Simulation summary

compound & functional & remark & segregation energy from its most stable site in bulk Rh (negative if bound) [eV] \\
\hline
Zn solute diffusion along the fcc-Rh Σ7 (321)/[-111] symmetric tilt GB & PBEsol & the same calculation in r2SCAN missed its lab check & -0.22 \\